Computed values

## ZnCu2SiTeSe3 (No. 8)
Boltzmann equation in r2SCAN+rVV10 results
off-diagonal share of the lattice thermal conductivity at 300 K from r2SCAN Boltzmann transport: 1.84 %
ratio of maximum to minimum directional lattice thermal conductivity at 300 K from the Boltzmann transport equation with the r2SCAN functional: 1.13
300 K lattice thermal conductivity (LTC) in the lowest-κ direction from r2SCAN Boltzmann transport calculations: 5.42 W/m-K
⟨Γ/ω⟩ (phonon BTE, r2SCAN, 300 K): 2.00 %
directionally averaged lattice thermal conductivity κL at 300 K from the r2SCAN phonon BTE: 5.70 W/m-K

## Co3Fe13 (No. 123)
r2SCAN+DMFT at 600 K with a fixed double counting results
visible light transmittance of a 10 nm metal film (DMFT): 18 %
PM-phase bandgap Eg in the DMFT calculation of optical spectra: 0.0 eV
∫σ_DMFT(ω)dω/∫σ_band(ω)dω for ħω below 0.5 eV: 62 %
optical absorption coefficient α at λ = 5000 nm (DMFT): 39.2 per μm
reflectivity at 5000 nm (DMFT): 88 %
α_sol (flat surface, DMFT): 28.2 %

## Bi2Ca3Te6 (No. 166), temperature: 300
Boltzmann equation in PET-MAD, on a structure that the potential relaxed and DFT didn't results
κ-weighted median phonon MFP (MLIP, BTE, 300 K): 20.8 nm

## Y4NiMnCr2O12 (P-1), temperature: 300
Boltzmann equation in r2SCAN results
remark: without scattering by spins
Tr(κL)/3 (r2SCAN, T = 300 K): 8.24 W/m-K
300 K lattice thermal conductivity (LTC) in the lowest-κ direction from r2SCAN Boltzmann transport calculations: 7.90 W/m-K
ratio of maximum to minimum directional lattice thermal conductivity at 300 K from the Boltzmann transport equation with the r2SCAN functional: 1.10

## Ni3La7 (No. 186)
phonons alone in r2SCAN, at 300 K results
conduction-electron mean free path at 300 K calculated with r2SCAN plus any correction for spin-orbit interaction: 0.9 nm
phonon-limited electrical resistivity at 300 K: 382.58 μΩ cm

## ZnHo2Sb4 (No. 115)
DFT (r2SCAN) results
atomic volume: 26.0 Å^3/atom

## HfY4N5 (No. 79)
DFT (r2SCAN) results
atomic volume: 13.9 Å^3/atom

## Ba3Si2As4 (No. 15)
DFT (r2SCAN) results
calculated Kane energy parameter of the lowest vertical band-to-band transition: 0.00 eV

## Sc2S (No. 164)
DFT (r2SCAN) results
largest local moment: 0.27 μB
μ_0M_s: 0.00 T
absolute value of the spin polarization at EF: 0.00 %
ferromagnetic stabilization energy relative to the lowest competing magnetic order: -15 meV per magnetic atom

## BeLiRbTe2 (No. 119)
r2SCAN+rVV10 results
bulk modulus: 28 GPa

## Sc3Be2Si4 (C2/m)
r2SCAN with the coupling to phonons results
Sommerfeld constant from r2SCAN with any spin-orbit coupling correction included: 7.45 mJ/(mol K²)

## VS2I2 (No. 2)
r2SCAN+rVV10 results
theoretical density: 4.44 g/cc
decomposition energy ΔEd (compound minus competing phases): 44 meV per atom
crystal binding energy relative to isolated atoms: 3.40 eV/atom